Computed values

When the β-Ge₃N₄(0001) surface (d_slab = 7.8 Å) is calculated with PBEsol+D3(BJ) (remark: doubtful: it includes the strain energy of another functional's geometry), the surface energy σ is 2.4 J/m^2. We ran PET-MAD-S 1.6 (machine-learned potential) on the (0001) surface of ilmenite-type MgGeO3 (R-3) (13.9 Å film) and found that its surface energy σ is 1.1 J/m^2. We ran GGA-PBEsol on the α-quartz O₂Si(0001) surface (d_slab = 5.4 Å) and found that its surface energy σ is 2.4 J/m^2. Experiment gives O2Si (quartz, P3121) a mean surface energy of 0.78 J/m² (powder). We ran PET-MAD-S 1.6 (machine-learned potential) on the rhombohedral CNTaTi(112̄0) surface (R3m, #160) (d_slab = 6.1 Å) and found that its surface energy σ is 3.3 J/m^2. When the tetragonal CoGeNiSi(110) surface (P4mm, #99) (d_slab = 6.6 Å) is calculated with PET-OMat-S (machine-learned potential), the surface energy σ is 1.0 J/m^2. We ran MACE-MPA-0 (machine-learned potential) on the rutile-type IrO₂(100) surface (d_slab = 9.0 Å) and found that its surface energy σ is 1.7 J/m^2. When the orthorhombic PSbW(010) surface (Cmc2₁, #36) (d_slab = 6.0 Å) is calculated with GGA-PBEsol, the surface energy σ is 1.2 J/m^2. When the (010) surface of monoclinic KO3Cl (P21/m) (8.4 Å film) is calculated with r²SCAN, the surface energy σ is 0.2 J/m^2. When the tetragonal AgIO₄(110) surface (I4̄2m, #121) (d_slab = 7.4 Å) is calculated with SevenNet-l3i5 (machine-learned potential), the surface energy σ is 0.0 J/m^2. When the wurtzite CuH(101̄0) surface (d_slab = 4.9 Å) is calculated with GGA-PBE (remark: doubtful: it includes the strain energy of another functional's geometry), the surface energy σ is 0.6 J/m^2. When the (11-20) surface of Cd2Zn3S5 (R3m) (6.0 Å film) is calculated with PET-OMat-S (machine-learned potential), the surface energy σ is 0.3 J/m^2. We ran GGA-PBEsol on the monoclinic AlO₄Ta(001) surface (P2/c, #13) (d_slab = 9.8 Å) and found that its surface energy σ is 1.6 J/m^2.